Calculated properties

## tetragonal HfNi2Y (space group #123)
r²SCAN results
ρ_calc: 9.163 g/cm3
mean nearest-neighbour distance: 2.750 Å
lattice parameter a: 3.218 Å
unit-cell parameter c: 6.733 Å
mean Ni-site bond distance (CN = 13): 2.950 Å